* Si(100)-(2×1) surface with every surface dimer terminated by one F per atom, etch step (*Si)2SiF2 + F2(g) → (*Si)SiF3 + *SiF (F2 breaking the Si-Si back bond; once the site has reacted with 1 F2), lateral cell area of 1.18 nm²: r2SCAN+rVV10 zero-point correction to ΔEr, infinitely separated reactants to product 0.08 eV